First-principles data

[r2SCAN on HSE06 geometries] α-aluminum(III) oxide, Ni substitutional on Al (Ni_Al), charge -2, spin 1/2, about C1 symmetry, nucleus: O with 3 Al at 1.78 to 1.86 Å and 1 Ni at 1.98 Å, 1.98 Å from the atom with the most spin (remark: in a test radical the isotropic part was over 25% off the all-electron value): isotropic part of the ¹⁷O hyperfine tensor = -10.3 MHz, A_dip(¹⁷O) (A∥ = A_iso + 2A_dip) = -2.97 MHz
[DD-PBE0 on HSE06 geometries] monoclinic HfO2 (P21/c), W on Hf's site next to a vacancy of O, charge 0, spin 1, on the O site with 4 Hf at a mean 2.20 Å, about C1 symmetry, nucleus: O with 2 Hf at 2.04 to 2.10 Å and 1 W at 2.06 Å, 2.06 Å from the atom with the most spin: isotropic part of the ¹⁷O hyperfine tensor = 1.50 MHz, A_dip(¹⁷O) (A∥ = A_iso + 2A_dip) = -3.30 MHz, C_Q(¹⁷O) = -2.65 MHz, integrated spin magnetization in the atom's Voronoi volume = 0.094 electrons
[DD-PBE0 on HSE06 geometries] baddeleyite (zirconium(IV) oxide), complex of a Nb substitutional on Zr and a Sc substitutional on Zr (Nb_Zr–Sc_Zr), charge -1, spin 1/2, about C1 symmetry, nucleus: O with 1 Nb at 2.13 Å and 3 Zr at 2.16 to 2.28 Å, 2.13 Å from the atom with the most spin: isotropic part of the ¹⁷O hyperfine tensor = 1.52 MHz, A_dip(¹⁷O) (A∥ = A_iso + 2A_dip) = -2.48 MHz, integrated spin magnetization in the atom's Voronoi volume = 0.023 electrons